[optB88-vdW] Ta3W2Mo (#10) (remark: doubtful: it includes the strain energy of another functional's geometry): formation energy = -0.06 eV/atom
[DFT-PBEsol] Ag2Zn2AlGaSe6 (#1): formation energy = -0.53 eV/atom
[hybrid DFT (HSE06)] (010) In3Al2NP4 surface (#8), t_film = 7.8 Å: computed smallest direct gap = 2.312 eV
[MS-PBEl] Sr4BiSbO (Cmcm) (remark: doubtful: it includes the strain energy of another functional's geometry): energy of mixing from Sr4Bi2O and Sr4Sb2O in the I4/mmm structure = 0.665 meV/atom
[HSE12s] Ca2Ni3GaSi4 (C222), Co substituting for Ni (4-fold site), 1 in 9: density of states within about 0.4 eV of the Fermi level = 0.313 states/eV per atom
[r²SCAN+SOC] GaB4P5 (R3m), neutral Ga interstitial, 40-atom cell (remark: doubtful: the average over energy may be far from the value at the Fermi level itself, and can even change the other way): density of states within about 0.4 eV of the Fermi level = 0.070 states/eV per atom
[r²SCAN+D3(BJ)] TiMo3S5Se3 (#156): density of states within about 0.4 eV of the Fermi level = 0.134 states/eV per atom
[PET-OMAD-S (machine-learned potential)] Zr4Sn2CN (#164), neutral zirconium vacancy defect (Vac_Zr) (next to 3 N), 32-atom supercell, referenced to the pure elements: formation energy = 2.80 eV
[DFT (r2SCAN)] (11-20) MgCd3S3Se surface (#156), t_film = 6.2 Å: electron affinity = 3.68 eV
[DFT-PBEsol] CuCNS (#186), calcium-on-copper substitution (Ca_Cu), 1/8 substitution (remark: doubtful): net spin moment of the cell = 0.139 μB, largest spin moment on one atom = 0.004 μB
[hybrid DFT (HSE06)] VW3Rh8 (#12) (remark: doubtful: it includes the strain energy of another functional's geometry): energy of mixing from WRh2 and VRh2 in the I4/mmm structure = -0.433 meV/atom
[hybrid DFT (HSE06)] TaNbW4Mo2 (#115): elastic constant C33 = 501.6 GPa, elastic constant C44 = 107.4 GPa, Poisson's ratio (Hill average) = 0.309
[DFT-PBEsol] NbSe2I2, neutral selenium vacancy defect (Vac_Se) (site 1 of 2) in a sheet, 30 atoms/cell (remark: doubtful): ionization energy = 5.08 eV
[HSEsol] HfTaNbN3 (P3m1), neutral Ta vacancy (site 2 of 2), 48-atom cell: density of states within about 0.4 eV of the Fermi level = 0.211 states/eV per atom
[PBEsol+SOC] Fe3Ga2 (R-3m), (11-20) surface, 4.0 Å film: work function = 4.54 eV
[HSE06+SOC] rhombohedral InSe, tungsten-on-indium substitution (W_In) (site 2 of 2), 1/14 substitution (remark: doubtful: the moment doesn't fit the electron count, so bands are partly filled on this k-mesh): net spin moment of the cell = 1.262 μB, largest spin moment on one atom = 0.927 μB, largest orbital moment on one atom, in size = 0.197 μB